Computed values

HSEsol run on AlCr2O6Y [R3, rhombohedral], R3-type order, 62% pairs of dissimilar atoms (remark: not the ground state; doubtful: it includes the strain energy of another functional's geometry) finished: energy per atom referenced to the R3-ordered phase with 100% unlike pairs = -2.419 meV atom⁻¹
DFT-r2SCAN run on Cd2GeS4 [I-42m, tetragonal] finished: incompressibility = 35 GPa